{"compound": "amorphous SiO2 with 4.1 OH per nm²", "system": "band of the O-H stretch of hydrogen-bonded OH bonded to Si (one mode per cell) at the reacting site after the step O-H* + (O)2Hf(C5H5)(NMe2)* → (O)3Hf(C5H5)* + HNMe2 (earlier: HfCp(NMe2)3 binds at O-H and loses NMe2 as HNMe2, then the grafted group loses NMe2 as HNMe2 to another O-H), 1.5 nm² cell", "method": "GGA-PBEsol", "remark": "not checked against measurements; one small patch, and a learned potential made the glass; the product may have lower forms; rough, from few k-points", "infrared intensity (per cell, summed over both in-plane directions) [km/mol]": 780}